1. HfMoSi (Pnma): r2SCAN meta-GGA αV/3 at 1000 K 6.9 ppm/°C, αV/3 at 1300 K 7.0 ppm/°C
2. Y2AgZnAs2O2 (P-4m2), at 300 K: r2SCAN meta-GGA 50% quantile of the κL-weighted phonon frequency distribution 116 cm-1, 90% quantile of the κL-weighted phonon frequency distribution 451 cm-1